HISS gives N-on-O substitutional defect near the amorphous SiO$_{2}$/amorphous InGaZnO$_{4}$ heterointerface (1.3 Å deep in a-InGaZnO$_{4}$, measured from interface 1) (remark: one site in one model; includes a wider rearrangement of the stack; an unsure charge correction; its depth differs with its charge; the same calculation in HSE06 missed its lab check) a +3/+2 trap level above the valence band edge of amorphous InGaZnO$_{4}$ of 2.38 eV.